With r²SCAN+rVV10, we obtain for the reaction Mo(PhEt)(PhEt·H)* + H2 → MoH(PhEt)(PhEt·H)* + H* (with that H on an atom that held the fragment) on methylated amorphous SiO2 (a model of SiOCH), with 2.8 Si-CH3 and 1.4 OH per nm², carrying the product of O-H* + Mo(PhEt)2 → O-Mo(PhEt)(PhEt·H)* (slab cell with a surface area of 1.45 nm²) (remark: not checked against measurements; a lower path may exist; one patch of a glass that a learned potential made; the precursor's own reaction is doubtful; the slab may have a lower form) a barrier height measured from the adsorbed state of 1.11 eV and an ETS relative to the separated reactants of 1.03 eV.

With rev-vdW-DF2//r²SCAN+rVV10, we obtain for the reaction Ru(acac)(CO)2* + H2 → RuH(CO)2* + Hacac on TiN(111), with a full layer of O in the places of the next N, and H on one O in three, carrying the product of O-H* + Ru(acac)2(CO)2 → O-Ru(acac)(CO)2* + Hacac (slab cell with a surface area of 1.62 nm²) (remark: not checked against measurements; the precursor's own reaction is doubtful) a barrier height measured from the adsorbed state of 1.03 eV, an ETS relative to the separated reactants of 0.99 eV, a final-state energy with products adsorbed, relative to reactants at infinite separation of 0.54 eV, a reaction energy from the separated reactants to the separated products of 0.55 eV and an energy of desorption of the volatile product of 0.01 eV.

Calculations on the reaction RuEt(CO)2* + H2 → RuH(CO)2* + C2H6 on amorphous HfO2 with 6.7 OH per nm², carrying the product of O-H* + RuCpEt(CO)2 → O-RuEt(CO)2* + CpH (slab cell with a surface area of 1.19 nm²) with r²SCAN+rVV10 (remark: one patch of a glass that a learned potential made; the precursor's own reaction is doubtful) yield a transition-state Bader charge of the reacting Ru atom of 1.08 e and a transition-state Bader charge of the reacting C atom of -0.19 e.

Calculations on the reaction CoCp(CO)2 → Co(C5H5)(CO)* + CO* (CoCp(CO)2 = dicarbonyl(cyclopentadienyl)cobalt) at a full inhibitor layer of butanethiol (bound by BuSH → C4H9S* + ½ H2; 6.1 per nm²) on Cu (111), bare (lateral cell area 1.48 nm², under 10 Pa of gas) with transition-state theory on r²SCAN+rVV10 (remark: not checked against measurements; from a constrained structure, not a true saddle; the final products' energy is unknown; the inhibitors move aside, over an unknown barrier; the top may be a constrained point on the way into the layer; with estimated vibrations) yield a log10 of net reaction events per site per second at 150 °C, disregarding competing reactions of -59.5, a log10 of net reaction events per site per second at 250 °C, disregarding competing reactions of -48.3 and a log10 of net reaction events per site per second at 350 °C, disregarding competing reactions of -40.6.